Simulation summary

We ran r²SCAN+rVV10 on OSeV [C2/m] and found that its largest atomic moment is 1.46 μB, its magnetisation is 0.00 T, its size of the spin polarisation at Fermi level is 0.00 % and its lead of parallel spins over the best other order is -34 meV per magnetic atom.